compound	space group	system	theory	remark	mean density of states in a window of roughly ±0.2 eV centred on EF [states/eV per atom]
(001)-oriented monoclinic CaMgAuAl surface	C2/m, No. 12	7.6-Å-thick slab	DFT (PBEsol)	-	0.553
Hf2WSi2	P4/mbm	(100) surface, 13.2 Å film	r2SCAN+rVV10+SOC	-	0.586
HfPt3Pd4	Immm	(010) surface, 4.0 Å film	DFT (PBEsol)	doubtful	1.058
(001)-oriented orthorhombic ScTi3 surface	Pmmn, No. 59	15.7-Å-thick slab	r2SCAN meta-GGA	-	1.225